We ran ωB97M-V//r2SCAN+rVV10 on the reaction WF6 → WF5* + F* (dissociative adsorption) on clean MgO(100) (in-plane supercell area 1.41 nm²) (remark: r2SCAN+rVV10 missed its lab check on barriers) and found that its activation energy with respect to the adsorbed reactant is 1.32 eV, its apparent barrier referenced to separated reactants is -0.88 eV and its activation energy of the reverse reaction is 2.37 eV.
When the reaction O-H* + AlMe3 → O-AlMe2* + CH4 (first ligand exchange) on dried amorphous SiO2, with strained, exposed Si and 1.4 free OH per nm² (1.45 nm² cell) is calculated with ωB97M-V//r2SCAN+rVV10 (remark: r2SCAN+rVV10 missed its lab check on barriers; one patch of a glass that a learned potential made), the activation energy with respect to the adsorbed reactant is 0.52 eV, the apparent barrier referenced to separated reactants is -0.52 eV and the backward barrier from the adsorbed products is 1.92 eV.
When the reaction Cl* + H* → HCl(g) (recombinative desorption) at two top atoms that face each other across a trough (In-Cl and As-H) on otherwise unpassivated InAs(110) surface (in-plane supercell area 1.57 nm²) is calculated with r2SCAN+rVV10 (remark: this method missed its lab check on barriers), the reaction barrier is 0.48 eV, the backward barrier from the adsorbed products is 0.00 eV and the energetic span δE, max(Ej − Ei) with state j after state i, desorption included is 1.05 eV.
When the etch step (*Ge)SiBr3 + H2O(g) → *GeH + SiBr3(OH)(g) (H2O breaking the last Si-Ge back bond) on H/Ge(111) at a coverage of one H on every top-layer Ge atom (A_cell = 1.25 nm²) is calculated with HSE06-D3(BJ)//r2SCAN+rVV10 with a ωB97M-V cluster correction (remark: r2SCAN+rVV10 missed its lab check on barriers), the reaction barrier measured from the adsorbed initial state is 1.86 eV, the ΔE‡ measured from the separated reactants is 1.66 eV, the backward barrier from the surface-bound products is 2.30 eV and the maximum energy increase from any state to any later state along the reaction path, counting desorption is 1.86 eV.
When the reaction AlMe3 → AlMe2* + Me* (dissociative adsorption) on bare WO3(001) in the monoclinic phase (in-plane supercell area 1.08 nm²) is calculated with RPBE//r2SCAN+rVV10 (remark: r2SCAN+rVV10 missed its lab check on barriers; charge probably enters the slab's conduction band, so it's sensitive to the k-mesh and method), the activation energy with respect to the adsorbed reactant is 1.23 eV and the overall barrier height, largest energy difference between any state and a later, higher one is 1.28 eV.
When the ligand transfer F* + SOCl2 → Cl* + SOFCl, which hands Cl to a top Si atom (originally bonded to 3 N and 1 F) on β-Si3N4(0001) slab whose surface carries 6.0 F atoms and 6.0 NH species per nm² (1.50 nm² slab cell) is calculated with ωB97M-V//r2SCAN+rVV10 (remark: r2SCAN+rVV10 missed its lab check on barriers; a lower path may exist), the reaction barrier with respect to the adsorbed reactant is 2.86 eV, the energy of the TS referenced to the separated reactants is 2.35 eV, the backward barrier from the adsorbed product state is 2.21 eV and the highest overall barrier between any state and a later state, with the desorption step counted is 2.86 eV.
We ran RPBE//r2SCAN+rVV10 on the reaction N2H4(g) → NH2* + NH2* (dissociative adsorption; NH2 goes to the In rest atom and NH2 to the In adatom) at an adatom and the nearest rest atom (bare In and bare In) on clean In-adatom InN(0001)-(2×2) surface (in-plane supercell area 1.30 nm²) (remark: r2SCAN+rVV10 missed its lab check on barriers; a structure isn't fully relaxed) and found that its activation energy with respect to the adsorbed reactant is 1.02 eV and its activation energy of the reverse reaction is 2.43 eV.
When the etch step *ZrF + HF(g) → *ZrF-F + H (on 1 O), where F is shared with Zr (HF splitting its H-F bond; once the site has reacted with 1 HF) on bare monoclinic ZrO2(-111) (1.33 nm² cell) is calculated with r2SCAN+rVV10 (remark: not checked against measurements; a higher saddle may lie on the way; the saddle covers only a later part of the step), the activation barrier from the start of the path is 0.06 eV, the energy of the TS referenced to the separated reactants is -1.49 eV and the maximum energy climb along the reaction path, from any state to a later one is 0.06 eV.
We ran RPBE//r2SCAN+rVV10 on the etch step (*Si)2(*SiH)Si(NH2) + H2O(g) + H2O(g) → (*Si)2Si(NH2)(OH) + *SiH2 + H2O(g) (H2O breaking the Si-Si dimer bond, with a second H2O as the proton's relay) on silicon (100)-(2×1) surface whose dimers each carry one NH2 and one H, with NH2 always on the same side of the row (A_cell = 1.18 nm²) (remark: r2SCAN+rVV10 missed its lab check on barriers; the saddle may be that of another motion) and found that its reaction barrier measured from the adsorbed initial state is 1.96 eV, its ΔE‡ measured from the separated reactants is 1.60 eV and its backward barrier from the surface-bound products is 1.98 eV.
We ran r2SCAN+rVV10 on the etch step *Zn + *OH + HF(g) + H2O(g) → *Zn-F + H2O(g) + H2O(g) (HF turning OH into H2O, with H2O as the proton's relay) on hydroxylated wurtzite ZnO(0001), with 5.6 bridging OH per nm² (1.08 nm² cell) (remark: not checked against measurements; a higher saddle may lie on the way; other bonds change too; the polar slab has an unscreened field; the saddle covers only a later part of the step) and found that its ΔE‡ relative to the initial state of the path is 0.32 eV and its ΔE‡ measured from the separated reactants is -2.43 eV.
We ran r2SCAN+rVV10 on the ligand transfer Cl* + Zn(CH3)2 → CH3* + ZnCl(CH3), which hands CH3 to a top Cu atom (originally bonded to 3 Cl) on CuCl (110) surface (1.60 nm² slab cell) (remark: this method missed its lab check on barriers; a lower path may exist; the whole slab distorted, so it may not be the real surface) and found that its reaction barrier with respect to the adsorbed reactant is 0.85 eV, its energy of the TS referenced to the separated reactants is -0.04 eV and its backward barrier from the adsorbed product state is 0.48 eV.
When the reaction Cl* + H* → HCl(g) (recombinative desorption) at neighbouring atoms of two dimers in one row (Ge-Cl and Ge-H) on otherwise hydrogen-passivated Ge(001)(2×1) with one gallium atom incorporated as the first atom's intradimer neighbour (Ga without H, 2.56 nm² supercell) is calculated with r2SCAN+rVV10 (remark: this method missed its lab check on barriers; no saddle was found), the reaction barrier is 2.19 eV.
When the reaction O-H* + Ta(NMe2)5 → O-Ta(NMe2)4* + HNMe2 (first ligand exchange) on hydroxylated monoclinic HfO2(001) with 7.6 bridging OH/nm² (in-plane supercell area 1.06 nm²) is calculated with RPBE//r2SCAN+rVV10 (remark: r2SCAN+rVV10 missed its lab check on barriers; crowded by its periodic images), the activation energy with respect to the adsorbed reactant is 1.87 eV, the apparent barrier referenced to separated reactants is 2.87 eV and the backward barrier from the adsorbed products is 0.26 eV.
When the reaction Bi (second layer) + Si (top layer) → Bi (top layer) + Si (second layer) (direct exchange between the top two layers; the two bonded atoms swap places directly, with no adatom or vacancy to help) on clean Si(001)-(2×1) (in-plane supercell area 2.36 nm²) is calculated with RPBE//r2SCAN+rVV10 (remark: not checked against measurements), the activation energy from an intermediate is 0.52 eV and the E_rev‡, largest minimum-to-saddle rise is 1.80 eV.
When the reaction Ge-Se + NH3 → Ge-NH2 + H-Se of one molecule with one Ge-Se bond in non-crystalline GeSe2 (bond with the minimum transition-state energy among those sampled) is calculated with rev-vdW-DF2 on r2SCAN+rVV10 geometries (remark: barely checked against measurements; a learned potential made the glass; probably about 0.2 eV too low, to judge by coupled cluster on molecules; a higher saddle may lie on the way), the barrier height from the molecule's lowest-energy configuration adjacent to the bond is 0.82 eV.
When the reaction CCTBA → CO* + C11H10Co2O5* (dissociative adsorption) on bare Cu(111) facet (in-plane supercell area 0.88 nm²) is calculated with RPBE//r2SCAN+rVV10 (remark: r2SCAN+rVV10 missed its lab check on barriers), the activation energy with respect to the adsorbed reactant is 0.17 eV, the apparent barrier referenced to separated reactants is 2.58 eV, the activation energy of the reverse reaction is 1.46 eV and the overall barrier height, largest energy difference between any state and a later, higher one is 2.58 eV.
When the reaction PH3(g) → PH2* + H* (dissociative adsorption; PH2 goes to the Ga atom and H to the As atom) at two bonded surface atoms (bare Ga and bare As) on −3.0% biaxially strained clean GaAs(110) (in-plane supercell area 1.27 nm²) is calculated with HSE06-D3(BJ)//r2SCAN+rVV10 (remark: r2SCAN+rVV10 missed its lab check on barriers), the activation energy with respect to the adsorbed reactant is 1.53 eV, the apparent barrier referenced to separated reactants is 0.59 eV and the activation energy of the reverse reaction is 1.21 eV.
We ran RPBE//r2SCAN+rVV10 on the etch step (*Ge)(*Si)(*SiH)Ge(OH) + H2O(g) + H2O(g) → (*Ge)(*SiH)Ge(OH)2 + *SiH + H2O(g) (H2O breaking the Ge-Si back bond, with a second H2O as the proton's relay) on Si0.5Ge0.5(100)-(2×1), with one H on each dimer atom (at the Ge that starts bonded to O at 1.81, Si at 2.40, Si at 2.48 and Ge at 2.45 Å, whose 2.40 Å bond breaks, 1.22 nm² cell) (remark: r2SCAN+rVV10 missed its lab check on barriers; one random arrangement of the alloy) and found that its reaction barrier measured from the adsorbed initial state is 2.06 eV, its ΔE‡ measured from the separated reactants is 1.95 eV and its backward barrier from the surface-bound products is 1.24 eV.
We ran r2SCAN+rVV10 on the reaction BCl3(g) → BCl2* + Cl* (dissociative adsorption; BCl2 goes to the Ge atom and Cl to the Sn atom) at neighbouring atoms of two dimers in one row (bare Ge and bare Sn) on otherwise H-covered Ge(001)-2×1 (2.56 nm² cell) (remark: this method missed its lab check on barriers; no saddle was found) and found that its Ea (relative to the path's starting point) is 0.00 eV.
When the etch step *RuO2 + *Cl → RuO2Cl(g) (the Ru is an adatom, and takes Cl from the terrace) on Ru(10-10) with 6.5×10¹⁴ Cl/cm² on its terrace (0.92 nm² slab cell) is calculated with r2SCAN+rVV10 (remark: not checked against measurements; r2SCAN+rVV10's magnetism here may be an artefact), the activation energy Ea is 0.52 eV and the backward barrier from the adsorbed product state is 0.19 eV.
When the ligand transfer F* + SiCl2(CH3)2 → Cl* + SiFCl(CH3)2, which hands Cl to a top Ga atom (originally bonded to 5 F) on non-crystalline GaF3 (1.39 nm² slab cell) is calculated with ωB97M-V//r2SCAN+rVV10 (remark: r2SCAN+rVV10 missed its lab check on barriers; one site of one small amorphous model), the reaction barrier with respect to the adsorbed reactant is 0.30 eV, the energy of the TS referenced to the separated reactants is -0.31 eV and the backward barrier from the adsorbed product state is 0.96 eV.
We ran HSE06-D3(BJ)//r2SCAN+rVV10 on the ligand transfer F* + TaCl5 → Cl* + TaFCl4, which hands Cl to a top Al atom (originally bonded to 3 O and 3 F) on fluorinated α-Al2O3(0001), with 15.3 F per nm² (1.37 nm² cell) (remark: r2SCAN+rVV10 missed its lab check on barriers; a lower path may exist; a surface atom is also pulled from its site) and found that its reaction barrier with respect to the adsorbed reactant is 2.36 eV, its energy of the TS referenced to the separated reactants is 1.81 eV and its Ea,rev (from an intermediate) is 0.34 eV.
When the etch step F2(g) → F (on 1 O) + F (on 1 Ti) (F2 breaking its F-F bond) on clean TiO2 anatase (101) (A_cell = 1.16 nm²) is calculated with rev-vdW-DF2//r2SCAN+rVV10 (remark: not checked against measurements), the reaction barrier measured from the adsorbed initial state is 0.00 eV, the ΔE‡ measured from the separated reactants is -0.22 eV, the reverse barrier height is 1.75 eV and the ΔE‡_overall (maximum of Ej − Ei with state j after state i) is 0.00 eV.
We ran HSE06-D3(BJ)//r2SCAN+rVV10 on the reaction Si2H6(g) → SiH3* + SiH3* (dissociative adsorption) at the two atoms of one dimer (bare As and bare As) on clean AlAs(001)-c(4×4)β (centre dimer within its dimer block, A = 1.28 nm²) (remark: r2SCAN+rVV10 missed its lab check on barriers) and found that its ΔE‡ relative to the adsorbed reactants is 1.81 eV, its E(TS) − E(separated reactants) is 1.24 eV and its largest energy rise from any state to any later state along the reaction coordinate is 1.81 eV.
We ran r2SCAN on r2SCAN+rVV10 geometries on the reaction Si-CH3 + CH3OH → Si-OCH3 + CH4 of one molecule with one Si-CH3 bond in p-OSG (SiCOH) with 2 CH3 per 3 Si (cell composition Si27C18O45H54) (bond with the minimum transition-state energy among those sampled) (remark: barely checked against measurements; the glass is a bond-switching model; probably about 0.2 eV too low, to judge by coupled cluster on molecules) and found that its barrier height from the molecule's lowest-energy configuration adjacent to the bond is 2.07 eV.
When the ligand transfer F* + AlCl(CH3)2 → CH3* + AlFCl(CH3), which hands CH3 to a top Sn atom (originally bonded to 6 F) on SnF4 (001) surface (1.65 nm² slab cell) is calculated with HSE06-D3(BJ)//r2SCAN+rVV10 (remark: r2SCAN+rVV10 missed its lab check on barriers; a higher saddle may lie on the way; the barrier may be largely the molecule's release from another site), the reaction barrier with respect to the adsorbed reactant is 0.61 eV, the energy of the TS referenced to the separated reactants is -0.15 eV, the backward barrier from the adsorbed product state is 2.79 eV and the highest overall barrier between any state and a later state, with the desorption step counted is 1.03 eV.
When the reaction O-H* + O-ZrCl3* → (O)2ZrCl2* + HCl (later ligand exchange; following O-H* + ZrCl4 → O-ZrCl3* + HCl; the grafted Zr is bonded to one O and two OH of the surface) on hydroxylated (0001) slab of hexagonal La2O3 bearing 10.0 OH per square nanometer of surface (in-plane supercell area 1.20 nm²) is calculated with HSE06-D3(BJ)//r2SCAN+rVV10 (remark: r2SCAN+rVV10 missed its lab check on barriers; a lower path may exist; may be largely strain; other bonds change too), the reaction barrier is 1.85 eV and the reverse reaction barrier measured from an intermediate is 0.88 eV.
When the reaction WF6 → WF5* + F* (dissociative adsorption) on bare Al(111) facet (in-plane supercell area 1.10 nm²) is calculated with r2SCAN+rVV10 (remark: this method missed its lab check on barriers; a higher saddle may lie on the way; the saddle covers only a later part of the step), the activation energy with respect to the adsorbed reactant is 0.18 eV, the apparent barrier referenced to separated reactants is -1.42 eV and the overall barrier height, largest energy difference between any state and a later, higher one is 0.18 eV.
When the reaction O-H* + Zr(NMe2)4 → O-Zr(NMe2)3* + HNMe2 (first ligand exchange) on hydroxylated cubic bixbyite In2O3(111) with 3.4 bridging OH groups per nm² (in-plane supercell area 1.78 nm²) is calculated with RPBE//r2SCAN+rVV10 (remark: r2SCAN+rVV10 missed its lab check on barriers; a barrierless path may exist), the activation energy with respect to the adsorbed reactant is 0.25 eV, the apparent barrier referenced to separated reactants is 0.65 eV, the backward barrier from the adsorbed products is 0.20 eV and the energetic span δE, max(Ej − Ei) with state j after state i, desorption included is 0.65 eV.
We ran r2SCAN+rVV10 on the reaction H2 → H* + H* (dissociative adsorption) on bare Ag(111) (1.15 nm² cell) (remark: this method missed its lab check on barriers) and found that its activation energy with respect to the adsorbed reactant is 1.10 eV, its apparent barrier referenced to separated reactants is 1.06 eV, its activation energy of the reverse reaction is 0.53 eV and its overall barrier height, largest energy difference between any state and a later, higher one is 1.10 eV.
When the reaction Cl* + H* → HCl(g) (recombinative desorption) at neighbouring atoms of two dimers in one row (Ge-Cl and Ge-H) on otherwise clean Ge(001)-2×1 in which the first atom's dimer partner is one P atom (in-plane supercell area 2.56 nm²) is calculated with r2SCAN+rVV10 (remark: this method missed its lab check on barriers), the reaction barrier is 2.00 eV, the backward barrier from the adsorbed products is 0.19 eV and the energetic span δE, max(Ej − Ei) with state j after state i, desorption included is 2.12 eV.
When the etch step CF4(g) → CF3 (on 1 O) + F (on 1 Sn) (CF4 breaking its C-F bond) on adsorbate-free rutile SnO2(110) (A_cell = 1.29 nm²) is calculated with rev-vdW-DF2//r2SCAN+rVV10 (remark: not checked against measurements; sensitive to the slab's thickness), the reaction barrier measured from the adsorbed initial state is 1.79 eV, the ΔE‡ measured from the separated reactants is 1.47 eV, the reverse barrier height is 3.17 eV and the ΔE‡_overall (maximum of Ej − Ei with state j after state i) is 1.79 eV.